formula  symmetry  system  functional  highest principal refractive index at 1550 nm
Ag2ZnSiS4  Pc  -  r2SCAN with the gap of HSE06, with independent particles  2.40
Al2SiTe  I-42d, #122  -  r2SCAN with the gap of HSE06, with independent particles  3.12
wurtzite ZnSe  P63mc  -  r2SCAN+rVV10 with the gap of HSE06, with independent particles  2.48
defect chalcopyrite cadmium gallium telluride  -  -  r2SCAN+rVV10 with the gap of HSE06, with independent particles  2.98
Se7TeZn8  F-43m, #216  gap: G0W0, wavelength: 1550, height: 310  r2SCAN with the gap of G0W0@r2SCAN, with independent particles  2.48
In4STe3  P63mc, #186  gap: G0W0, wavelength: 1550, height: 310  r2SCAN+rVV10 with the gap of G0W0@r2SCAN, with independent particles  3.26
Zn8TeS7  F-43m  -  r2SCAN with the gap of HSE06, with independent particles  2.37
CdSTeZn  R3m, #160  -  r2SCAN+rVV10 with the gap of HSE06, with independent particles  2.56